Crystal & Case & Functional & Remark & Reaction energy of the ligand's uptake [eV] \\
\hline
fluorinated α-Al2O3(0001), with 15.3 F per nm² & reaction Al(hfac)* + F* + Hhfac(g) → Al(hfac)2* + HF(g) at a top Al atom (originally bonded to 3 O and 3 F), 1.37 nm² cell & ωB97M-V//r²SCAN+rVV10 & not checked against measurements; a state may be metastable & 0.29 \\
non-crystalline HfO₂ with 6.7 F atoms per square nanometre & reaction Hf(hfac)2* + F* + Hhfac(g) → Hf(hfac)3* + HF(g) at a top Hf atom (originally bonded to 5 F and 1 O), surface area of 1.19 nm² per cell & HSE06-D3(BJ)//r²SCAN+rVV10 & not checked against measurements; a state may be metastable; crowded by its periodic images; one patch of a glass that a learned potential made; the surface is metastable, as it has a lower form & 0.05 \\
HfF₄(100) plus one HfF₄ unit & reaction Hf(NH3)* + NH3(g) → Hf(NH3)2* at the added Hf atom (originally bonded to 6 F), surface area of 1.52 nm² per cell & r²SCAN+rVV10 & not checked against measurements & -1.62 \\
fivefold-coordinated site on the α-AlF₃ (011̄2) surface & reaction AlI2* + F* + SiI4(g) → AlI3* + SiFI3(g) at a top Al atom (originally bonded to 5 F), surface area of 1.92 nm² per cell & RPBE//r²SCAN+rVV10 & not checked against measurements; a state may be metastable & 0.11 \\
bare (1̄11) surface of monoclinic HfO₂ & reaction Hf(OCH3)3* + CH3OH(g) → Hf(OCH3)4* + H* (on O) at a top Hf atom (originally bonded to 6 O), surface area of 1.31 nm² per cell & ωB97M-V//r²SCAN+rVV10 & not checked against measurements; a state may be metastable & -0.76 \\
amorphous-state HfOF₂ & reaction Hf* + F* + Al(CH3)3(g) → Hf(CH3)* + AlF(CH3)2(g) at a top Hf atom (originally bonded to 6 F), surface area of 1.39 nm² per cell & r²SCAN+rVV10 & not checked against measurements; one site of one small amorphous model & 0.23 \\
HfF₄ (100) surface & reaction Hf* + F* + CH4(g) → Hf(CH3)* + HF(g) at a top Hf atom (originally bonded to 6 F), surface area of 1.52 nm² per cell & RPBE//r²SCAN+rVV10 & not checked against measurements & 2.38 \\